Computed values

Q: What does HSE06 give for the (101) surface of YbPb (P4/mmm) (11.0 Å film)?
A: The density of states within about 0.2 eV of the Fermi level is 0.456 states/eV per atom.

Q: What does r²SCAN give for half-Heusler MgCuSb?
A: The density of states within about 0.2 eV of the Fermi level is 0.105 states/eV per atom.

Q: What does HSE06 give for the (001) surface of Y2ZrAs3 (I4/mmm) (16.8 Å film)?
A: The density of states within about 0.2 eV of the Fermi level is 0.275 states/eV per atom.

Task: estimate the vdW-DF-cx result for monoclinic HgIrCl₆ (No. 5).
Answer: density of states within about 0.2 eV of the Fermi level 0.854 states/eV per atom and largest spin moment on one atom 0.001 μB

Q: What does HSE06 give for a film with its surfaces parallel to the (100) planes of SrPt₂ZnGe (thickness: approx. 9 Å, indexing: ordered cell, substitution: Pd for outermost Pt) (remark: doubtful)?
A: The density of states within about 0.2 eV of the Fermi level is 0.349 states/eV per atom.

Q: What does rVV10 give for a nanosheet of rhombohedral GeSbTe₃ (No. 160) (2-layer slab) (remark: doubtful)?
A: The density of states within about 0.2 eV of the Fermi level is 0.613 states/eV per atom.

Task: estimate the optB88-vdW result for the (110) surface of Hf3MoRu2 (P4/mmm) (6.8 Å film).
Answer: density of states within about 0.2 eV of the Fermi level 1.096 states/eV per atom

Q: What does HSE06 give for the (100) tetragonal ScPtCu surface (No. 107) (6.7 Å thick)?
A: The density of states within about 0.2 eV of the Fermi level is 0.374 states/eV per atom.

Task: estimate the optPBE-vdW result for the (100) surface of Pt4NiCu5 (C2/m) (13.0 Å film).
Answer: density of states within about 0.2 eV of the Fermi level 0.830 states/eV per atom, spin polarisation near the Fermi level -19.43 % and largest spin moment on one atom 0.614 μB

Q: What does GGA-PBEsol give for tetragonal SrRhCoAs₂ (No. 119)?
A: The density of states within about 0.2 eV of the Fermi level is 0.760 states/eV per atom, the shear modulus (Hill average) is 36.15 GPa, the Young's modulus (Hill average) is 95.23 GPa, the elastic constant C11 is 154.3 GPa, the elastic constant C12 is 60.64 GPa and the elastic constant C13 is 70.34 GPa.

Task: estimate the r2SCAN+SOC result for the (010) surface of Sr2PdAg (P21/m) (6.9 Å film).
Answer: density of states within about 0.2 eV of the Fermi level 0.636 states/eV per atom

Task: estimate the vdW-DF2 result for tetragonal LaCu₂P₂ (No. 129).
Answer: density of states within about 0.2 eV of the Fermi level 0.186 states/eV per atom